r2SCAN gives an O atom (bonded to 4 In; 3.01 Å from the defect) at an O vacancy (charge +2; the missing O was bonded to 3 In; nearest metals In at 2.2 Å, In at 2.3 Å, In at 2.3 Å, In at 3.6 Å and In at 3.6 Å) in amorphous indium gallium oxide with an atomic In:Ga ratio of 3:1 (remark: not checked against measurements; a learned potential made the glass; without the cell's charged background, about 0.2 eV higher per unit of positive charge; with the core hole its sign may differ) an initial-state O 1s binding energy relative to the average for oxygen in the defect-free film of 0.13 eV and an initial-state O 1s core-level binding energy shift relative to the same atom in the defect-free structure of 0.21 eV.
r2SCAN gives an O atom (bonded to 3 Ga; 2.55 Å from the defect) at an O vacancy holding two H (charge 0; as two H on metals; the missing O was bonded to 3 Ga; nearest metals Ga at 1.6 Å, Ga at 2.2 Å, Ga at 3.1 Å, Zn at 3.2 Å and Ga at 3.3 Å) in amorphous Ga-Zn oxide (Ga:Zn = 2:1) (remark: not checked against measurements; a learned potential made the glass; with the core hole its sign may differ) an initial-state O 1s binding energy relative to the average for oxygen in the defect-free film of 0.28 eV and an initial-state O 1s core-level binding energy shift relative to the same atom in the defect-free structure of -0.15 eV.
r2SCAN predicts that an O atom (bonded to 1 Ga and 3 Zn; 3.99 Å from the defect) at interstitial H (charge -1; as H on metal; nearest metals Zn at 1.6 Å, Zn at 1.7 Å, Zn at 2.9 Å, Ga at 3.0 Å and Zn at 3.2 Å) in amorphous Ga-Zn oxide (Ga:Zn = 1:2) (remark: not checked against measurements; a learned potential made the glass; usually not the lowest form at this charge; without the cell's charged background, about 0.2 eV higher per unit of positive charge; with the core hole its sign may differ) has an initial-state O 1s binding energy relative to the average for oxygen in the defect-free film of -0.15 eV and an initial-state O 1s core-level binding energy shift relative to the same atom in the defect-free structure of -0.08 eV.
r2SCAN gives an O atom (bonded to 1 In and 3 Zn; 2.65 Å from the defect) at interstitial H (charge -1; as a hydroxyl; nearest metals Ga at 2.5 Å, Zn at 2.6 Å, Zn at 2.6 Å, In at 2.6 Å and Zn at 2.7 Å) in amorphous InGaZnO_x (In/Ga/Zn molar ratio 1/1/4) (remark: not checked against measurements; a learned potential made the glass; it may ionize in a larger cell; metals trap two of the electrons, and in HSE06 such forms are almost never as stable as charge +1; without the cell's charged background, about 0.2 eV higher per unit of positive charge; with the core hole its sign may differ) an initial-state O 1s binding energy relative to the average for oxygen in the defect-free film of 0.09 eV and an initial-state O 1s core-level binding energy shift relative to the same atom in the defect-free structure of -0.14 eV.